DFT results

Q: What does r²SCAN give for CaScAu4Al2 [R-3m]?
A: The plasma frequency is 5.56 eV, the rms Fermi velocity is 7.77 ×10⁵ m/s, the resistivity times mean free path is 13.0 ×10⁻¹⁶ Ω m², the lowest plasma frequency is 4.74 eV, the highest plasma frequency is 5.93 eV and the resistivity times mean free path along best axis is 11.6 ×10⁻¹⁶ Ω m².